[r2SCAN] TiO₂ (titanium dioxide) (Fm3̄m, #225), lattice parameters set to ZrO₂ values: calculated smallest valence-to-conduction band gap at the same k-point = 1.744 eV [experiment: unstrained TiO2 (anatase, I41/amd): smallest direct gap 3.5 eV]
[PET-MAD-S 1.6 (machine-learned potential)] Ti₇C₃N₄ (R3m, #160), +1.5% (112̄0) biaxial strain, out-of-plane dimension fixed: energy difference ΔE with respect to the unstrained lattice = 8.457 meV/atom, average in-plane stress (tensile positive) = 8.885 GPa
[rigid-ion Morse (force field)] SrTiO₃ (strontium titanate) (P4mm, #99): total-energy difference E − E_Amm2 = 0.00 meV/atom
[HSE06] Hf2TiGeO8 (P2/m), on the lattice of Hf2SnGeO8: calculated band gap = 3.59 eV
[PBEsol] alpha-beryllium oxide, -3% uniaxial deformation along [0001]: lowest Γ-point phonon frequency excluding acoustic modes (imaginary reported as negative) = 332.2 cm-1, ⟨ε_∞⟩ = 3.118 [experiment: unstrained BeO (wurtzite, P63mc): electronic permittivity 2.95]
[PBEsol] Li₂ZrMoO₄ (P6̄m2, #187): calculated density = 5.609 g/cm^3, average nearest-neighbour interatomic distance = 2.065 Å, a = 2.936 Å, c = 10.51 Å, mean distance between the zirconium site and the 6 closest atoms = 2.199 Å
[PBEsol] FeBr2, sheet, +2% biaxial strain in its plane: D(E) averaged from about 0.2 eV below to about 0.2 eV above E_F = 0.941 states/eV per atom, spin polarization near the Fermi level = -100 %, maximum local spin moment = 3.461 μB, energy difference ΔE with respect to the unstrained lattice = 4.504 meV/atom, avg. in-plane σ_2D (tension > 0) = 0.934 N/m
[r2SCAN] Sn2S3Se, sheet, +1.5% uniaxial strain along a shortest lattice vector: EA = 5.29 eV
[PBEsol] CrMnO4 (Cmmm), at 5 GPa: a = 6.163 Å, lattice parameter b = 6.167 Å, c = 2.838 Å, calculated density = 5.263 g/cm^3, average nearest-neighbour interatomic distance = 1.866 Å
[PBEsol] β-Ge3N4 (P63/m), -2.4% biaxial strain in the (0001) plane: calculated smallest valence-to-conduction band gap at the same k-point = 2.490 eV
[r²SCAN+D3(BJ)] Sc₃B₅N₈ (P3m1, #156): D(E) averaged from about 0.4 eV below to about 0.4 eV above E_F = 0.253 states/eV per atom
[r2SCAN] Cs₂TaNbO₆ (Pmm2, #25), (001) biaxial strain, ε = -3.6%: a = 3.694 Å, lattice parameter b = 7.391 Å, c = 6.458 Å, calculated density = 5.987 g/cm^3, average nearest-neighbour interatomic distance = 2.104 Å, minimum distance from Nb to its nearest neighbors = 1.794 Å
[HSE06] cubic perovskite calcium zirconate: calculated smallest valence-to-conduction band gap at the same k-point = 5.348 eV
[PBE] PbCdTe₂ (C2/m, #12): minimum distance from Cd to its nearest neighbors = 3.071 Å, longest Cd–neighbour distance in the first coordination sphere = 3.147 Å
[PBEsol] La₂RuAlO₆ (P4/mmm, #123), 12 GPa: D(E) averaged from about 0.2 eV below to about 0.2 eV above E_F = 0.336 states/eV per atom, maximum local spin moment = 0.028 μB
[PET-OMat-S (machine-learned potential)] RuCo₈Ni (P3m1, #156): ΔH_f = 0.05 eV atom⁻¹
[PBEsol] AuScSn₂O₆ (Pmm2, #25), 5 GPa: electron effective mass = 0.30 mₑ
[PET-OMAD-S (machine-learned potential)] GaAlP₂ (P3m1, #156), 6 GPa: V/N = 19.0 Å³/atom
[EAM (force field)] MgPt (Pm-3m): V/N = 17.7 Å³/atom
[revPBE] Mg₂AuAg (Fm3̄m, #225), +3% (111) biaxial strain, out-of-plane dimension fixed: D(E) averaged from about 0.2 eV below to about 0.2 eV above E_F = 0.291 states/eV per atom, average v_F = 12.43 10⁵ m/s, average in-plane stress (tensile positive) = 4.574 GPa
[AM05] PbCuH₄ (P4/mmm, #123), lattice parameters set to PbCdH₄ values: D(E) averaged from about 0.2 eV below to about 0.2 eV above E_F = 0.309 states/eV per atom
[PBE] Ag₉InSnBi (Amm2, #38), +1.5% uniaxial deformation along [100]: D(E) averaged from about 0.4 eV below to about 0.4 eV above E_F = 0.282 states/eV per atom
[rigid-ion Morse (force field)] Ba₂SrTi₃O₉ (Pmm2, #25), -3.6% uniaxial deformation along [001] (remark: doubtful): V/N = 12.5 Å³/atom
[SCAN] GeSi₅N₈ (Pm, #6): calculated smallest valence-to-conduction band gap at the same k-point = 4.758 eV
[PBEsol] Zn3S2Se (I-4m2), -0.5% biaxial strain in the (001) plane (remark: without LO-TO splitting): highest phonon wavenumber at q = 0 (without LO–TO splitting) = 324 cm-1
[PBEsol] CoFe₂O₄ (cobalt ferrite) (Fd3̄m, #227), 20 GPa: net spin moment = 0.71 Bohr magnetons per atom [experiment: CoFe2O4 (spinel, Fd-3m) at ambient pressure: saturation moment per atom 0.529 μB]
[SevenNet-l3i5 (machine-learned potential)] BaHfO₂S (P4/mmm, #123): V/N = 18.4 Å³/atom
[PBE+U] elpasolite K₂NaFeF₆: maximum local spin moment = 4.420 μB
[PBE] BiVSe₄ (Cm, #8): D(E) averaged from about 0.2 eV below to about 0.2 eV above E_F = 0.439 states/eV per atom
[PBE] Fe₂CoPt (Cmmm, #65): net spin moment = 1.86 Bohr magnetons per atom
[PBEsol] MgZrBi2 (R-3m), +1% uniaxial strain along [0001]: average lateral strain = -0.409 %
[PBE+D3(BJ)] Al2PAs (R3m): V/N = 21.5 Å³/atom